{"formula": "MgInAlF6(0001) surface", "sg": "P312, #149", "case": "outermost layer half a plane of In, subsurface 3 F", "xc": "DFT (r2SCAN)", "Δz of surface In (positive away from the slab center) [Å]": -0.44}
{"formula": "Er3CuSiS7(11-20) surface", "sg": "P63, #173", "case": "outermost layer Er, subsurface ErS", "xc": "DFT (r2SCAN)", "Δz of surface Er (positive away from the slab center) [Å]": -0.38}